Calculated properties

With r2SCAN+rVV10, we obtain for W2Mo2Se3Te5 in Cm, No. 8 (at 2 GPa) (remark: doubtful) an electron effective mass of 0.49 electron masses.
With DFT-PBEsol, we obtain for Li3Y3Pd2PtSi3 in Imm2, No. 44 (remark: doubtful) a hole mass (harmonic mean over directions) of 0.289 m_e.